DFT results

Compound & Symmetry & Theory & Result \\
\hline
chromium tin oxide (Cr$_2$SnO$_6$) & No. 136 & r2SCAN & average volume per atom 10.3 Å^3/atom \\
indium aluminum phosphide (In$_2$AlP$_3$) & No. 44 & HSE06 with spin-orbit coupling where it matters, at 300 K & valence-band DOS effective mass m$_d$* from HSE06 0.63 m0 \\